Calculated properties

At the r2SCAN+rVV10 level, hexagonal LaPtIn (space group P-62m) shows a B0 of 98 GPa.

At the r²SCAN level, orthorhombic SrLaAuSi3 (space group Fmmm) shows a B0 of 83 GPa.